Calculated properties

Hf2MgBa2K2O5F6 (No. 129) / r2SCAN+rVV10 / minimum energy spacing between the highest and second-highest valence bands near the band edge 0.00 eV / hole effective mass in the lightest direction 1.15 mₑ / magnitude of the exchange splitting of the valence band edge 0.00 eV / separation ΔE between the top valence band and the next lower band at the hole band edge 0.00 eV
Mn4Mg35GeO40 (No. 8) / r2SCAN+U / minimum energy spacing between the highest and second-highest valence bands near the band edge 0.41 eV / magnitude of the exchange splitting of the valence band edge 0.00 eV
Ag31Pb2Cu16O4(PO4)15 (P1) / r²SCAN / minimum energy spacing between the highest and second-highest valence bands near the band edge 0.03 eV / magnitude of the exchange splitting of the valence band edge 0.00 eV
AuCs3I2 (No. 38) / r2SCAN+rVV10 / minimum energy spacing between the highest and second-highest valence bands near the band edge 0.99 eV / hole effective mass in the lightest direction 1.20 mₑ / magnitude of the exchange splitting of the valence band edge 0.00 eV / separation ΔE between the top valence band and the next lower band at the hole band edge 1.11 eV
LiBiTiO4 (P2/c) / r2SCAN+rVV10 / minimum energy spacing between the highest and second-highest valence bands near the band edge 0.00 eV / hole effective mass in the lightest direction 0.86 mₑ / magnitude of the exchange splitting of the valence band edge 0.00 eV / separation ΔE between the top valence band and the next lower band at the hole band edge 0.00 eV
Ca3Mn2C5N10 (No. 12) / r2SCAN+rVV10 / minimum energy spacing between the highest and second-highest valence bands near the band edge 0.00 eV / hole effective mass in the lightest direction 1.86 mₑ / highest hole effective mass in any crystal direction 5.66 mₑ / magnitude of the exchange splitting of the valence band edge 0.00 eV / separation ΔE between the top valence band and the next lower band at the hole band edge 0.02 eV
SrNa2TeI2 (No. 129) / r2SCAN+rVV10 / minimum energy spacing between the highest and second-highest valence bands near the band edge 0.00 eV / hole effective mass in the lightest direction 0.45 mₑ / magnitude of the exchange splitting of the valence band edge 0.00 eV / separation ΔE between the top valence band and the next lower band at the hole band edge 0.00 eV